Within r2SCAN, a neutral vacancy on the platinum sublattice (next to 1 As and 7 Pt) in Pt8Ba2As (Cm) (33-atom cell) is found to have a density of states N(E) averaged over approximately EF ± 0.4 eV of 0.514 states/eV per atom.
Within r2SCAN, a neutral vacancy on the titanium sublattice (site 2 of 3) in Ni4MoTi3Si4 (Pm) (24-atom cell, from the pure elements) is found to have an E_f of 3.21 eV.